DFT results

## W2MoGe2Si4 (Cm, no. 8), neutral V_{Si} (next to 2 Ge, 3 Si and 5 W), 27-atom cell, from the pure elements
DFT-PBEsol results
formation energy: 2.80 eV

## AlAs
HSE06@PBE results
computed widest gap near the Fermi level: 2.089 eV
computed gap between filled and empty levels: 2.089 eV
lab value: band gap 2.2 eV (0 K)